{"compound": "gaseous ZnCl(OAc)", "system": "name: (acetato)chlorozinc", "method": "G0W0@ωB97X-D3(BJ)//ωB97X-D3(BJ)", "remark": "not checked against measurements", "binding energy of the occupied level numbered 14 from the HOMO, degenerate sets counted once [eV]": 19.2, "binding energy of the occupied level numbered 15 from the HOMO, degenerate sets counted once [eV]": 24.5, "binding energy of the occupied level numbered 16 from the HOMO, degenerate sets counted once [eV]": 24.8, "binding energy of the occupied level numbered 17 from the HOMO, degenerate sets counted once [eV]": 30.9, "binding energy of the occupied level numbered 18 from the HOMO, degenerate sets counted once [eV]": 33.9}
{"compound": "one Ta atom on free-standing pristine monolayer 1H-MoS2, at 6% biaxial tension", "method": "HSE06+rVV10 on r²SCAN+rVV10 geometries", "remark": "the same calculation in r2SCAN+rVV10 missed its lab check", "adsorption energy at the most stable site, relative to the isolated atom (positive = bound) [eV]": 7.94}
{"compound": "OH-terminated a-HfO₂ (6.7 OH/nm² before exposure) after taking up 1.7 HCl/nm²", "system": "1.20 nm² supercell", "method": "r²SCAN+rVV10", "remark": "a rebuilt layer, which a real surface needn't reach; from a provisional projection; one patch of a glass that a learned potential made", "initial-state average ICOHP of the back bonds to Hf left unbroken, for surface O that gains 1 added H neighbors [eV]": -4.53, "final-state average ICOHP of the unbroken back bonds to Hf of surface O atoms having 1 added H neighbors [eV]": -3.14}
{"compound": "gas-phase oxidative addition TaHCp2 + HI → TaH2Cp2I", "method": "ωB97M-V//ωB97X-D3(BJ)", "remark": "this method missed its lab check on transition metals' reaction enthalpies; strong spin-orbit coupling is left out", "enthalpy of reaction at 298 K [kJ mol⁻¹]": -211.5, "Gibbs free energy of the products relative to the reactants at 100 °C and 1 bar [kJ mol⁻¹]": -145.8, "Gibbs free energy of the products relative to the reactants at 200 °C and 1 bar [kJ mol⁻¹]": -127.7, "Gibbs free energy of the products relative to the reactants at 300 °C and 1 bar [kJ mol⁻¹]": -109.5, "Gibbs free energy of the products relative to the reactants at 400 °C and 1 bar [kJ mol⁻¹]": -91.3}
{"compound": "3C-SiC", "space_group": "F4̄3m", "system": "Si-site Mo, 3C polytype, charge 0, spin 1, about Td symmetry, nucleus: Si with 4 C at 1.88 to 1.89 Å, 5.34 Å from the atom with the most spin, mean of 12 alike", "method": "HSE06 hybrid DFT", "remark": "the isotropic part lacks core polarization", "Fermi-contact hyperfine coupling a for silicon-29 [MHz]": -0.80, "b(²⁹Si) (A∥ = a + 2b) [MHz]": -0.09}
{"compound": "•N≡Si2Ga dangling bond with an added H, near the interface of Si₃N₄ on polar-face Al₀.₂₅Ga₀.₇₅N", "system": "1.4 Å inside a-Si₃N₄, from interface 1, the metal face (0001) of Al₀.₂₅Ga₀.₇₅N against Si₃N₄", "method": "HISS", "remark": "one site in one model; a lower structure may be missing; not checked against measurements", "passivation energy referenced to molecular H₂ (negative = exothermic, EF at mid-gap of Al₀.₂₅Ga₀.₇₅N) [eV]": -1.49}
{"compound": "RuSi", "space_group": "Pm3̄m", "system": "[111] tensile test at a constant confining pressure of 8 GPa, other stresses relaxed, stress and strain measured from the hydrostatically compressed state", "method": "DFT (PBEsol)", "remark": "past the first instability in r2SCAN", "true stress in tension at 25% strain [GPa]": 25.8, "true stress in tension at 27.5% strain [GPa]": 25.8, "true stress in tension at 30% strain [GPa]": 25.8, "true stress in tension at 32.5% strain [GPa]": 25.5, "true stress in tension at 35% strain [GPa]": 25.4, "true stress in tension at 37.5% strain [GPa]": 25.2}
{"compound": "Ge(001)-(2×1) slab with the remaining surface sites passivated by chlorine", "system": "band of the antisymmetric Si-H stretch of SiH3 bonded to Ge (2 modes per cell) at the reacting site after the step SiH4(g) → SiH3* + H* (at the two atoms of one dimer (bare Ge and bare Ge)), 2.6 nm² surface cell", "method": "DFT (PBEsol)", "remark": "the product may have lower forms", "intensity-weighted band centre (harmonic) [cm-1]": 2186}
{"compound": "clean Si0.75Ge0.25(001)-2×1", "system": "gain peak (mostly the antisymmetric P-H stretch of PH2 bonded to Si) in the infrared difference spectrum (after less before, reacting groups only, field normal to the surface, 20 cm-1 line width) of the step PH3(g) → PH2* + H* (at the two atoms of one dimer (bare Si and bare Si)), 2.4 nm² cell", "method": "r²SCAN+rVV10", "remark": "the product may have lower forms", "harmonic wavenumber [cm-1]": 2355}
{"compound": "fluorinated (110) surface of rutile SnO₂ bearing 9.3 F atoms per nm²", "system": "reaction Sn* + 4 F* + NH3(g) → Sn vacancy + SnF3(NH2)(g) + HF(g) at a top Sn atom (originally bonded to 5 O and 1 F), 1.29 nm² supercell", "method": "HSE06-D3(BJ)//r²SCAN+rVV10", "remark": "r2SCAN+rVV10 missed its lab check on which materials etch; sensitive to the slab's thickness", "overall reaction energy per removed atom [eV]": 5.97}
{"compound": "[Cd(C₂H₅O₇P₂)(H₂O)₄]⁻(aq)", "system": "octahedral, singlet, ligand bound by 2 phosphoryl O, protonated at alcohol O and phosphoryl O; ligand, in any protonation state: 1-hydroxyethane-1,1-diphosphonate", "method": "ωB97M-V/SMD//B3LYP-D4 with 12 explicit outer waters", "total IAO charge of the explicit outer hydration shell [e]": -0.26}
{"compound": "NO adsorbed on Si0.5Ge0.5(100)-(2×1), with one Cl on each dimer atom", "system": "coverage 0.82 per nm², reacted: its N on 1 Ge and 1 Si, its O on 1 Si, inserted into a surface bond, and in the surface 2 Ge-Si bonds opened", "method": "r²SCAN+rVV10", "remark": "not checked against measurements; one random arrangement of the alloy; other products may be lower", "reactive adsorption energy E_ads vs. gas-phase adsorbate (more negative = stronger binding) [eV]": -1.11}